Formula & Space group & System & Theory & Remark & Result \\
\hline
AuAl$_{2}$ & #225 & In diffusion by exchange with a vacancy, on the Al sublattice, in a pair with one Al vacancy & r2SCAN & this method missed its lab check & activation energy of diffusion at a fixed vacancy concentration 0.91 eV \\
free-standing (0001) film of hexagonal La$_{2}$O$_{3}$, space group P-3m1, 6 cation layers thick & - & Miller-indexed on a 3.9 × 3.9 × 6.1 Å cell, 2×2 surface supercell, no adsorbates, 1 Al replacing La per 53 Å² cell in the outermost cation layer & one-shot HSE06 on r2SCAN+rVV10 orbitals and geometries & not checked against measurements; includes a lasting rearrangement of the host; the k-mesh can miss a band edge & ionisation energy (face near the dopants) 5.07 eV; ionisation energy (far face) 6.44 eV; electron affinity (face near the dopants) 1.67 eV; electron affinity (far face) 3.04 eV; theoretical band gap (counting any surface states) 3.40 eV \\
beta-Si$_{3}$N$_{4}$ & - & Si–Ti defect pair (Si$_\text{N}$–Ti$_\text{Si}$), charge +3, spin 1, on the N site with 3 Si at a mean 1.74 Å, about Cs symmetry, nucleus: Si with 4 N at 1.67 to 1.88 Å and 1 Si at 2.50 Å, 2.95 Å from the atom with the most spin & PBEsol on HSE06 geometries & - & net spin on the atom (in its Voronoi cell) 0.005 electrons \\
an O vacancy near the interface of amorphous Al2O3 on SnO(001) & - & 2.6 Å into the amorphous Al2O3 from interface 2, at a site bonded to 3 Al, Fermi level at the VBM of SnO, against O2 molecules & HISS & one site in one model; a lower structure may be missing; not checked against measurements & formation energy (charge +2) 5.85 eV \\